compound; method; remark; bond dissociation enthalpy (BDE) at 298 K [kJ/mol]
gas-phase reaction W(NEtMe)5 → W(NEtMe)4 + NEtMe; r²SCAN-D4//PBE0-D3(BJ); not checked against measurements; 185.1
the gas-phase reaction VCl3(NMe2) → VCl3 + NMe2; CCSD(T)//PBE0-D3(BJ); "not checked against measurements; the program warned about an electronic state"; 309.6